First-principles data

Compound, Symmetry, Case, Theory, Result
Zr2TiSiO8, I-4m2, -, PBE+U, electron effective mass m* 2.00 m_0
MgCdZn2O4, P3m1, (11-20)-plane biaxial strain: +2%, MACE-MPA-0 (machine-learned potential), strain-induced change in total energy 5.495 meV/atom; mean in-plane stress σ_∥ (positive = tensile) 3.343 GPa
Ge3Si3N8, C2, -, HSE06@PBE, calculated minimum direct band gap 4.852 eV
BaSrZr2O6, Amm2, under uniaxial strain of +0.75% in the [010] direction, MACE-MPA-0 (machine-learned potential), strain-induced change in total energy 0.529 meV/atom; tension-positive uniaxial stress 1.492 GPa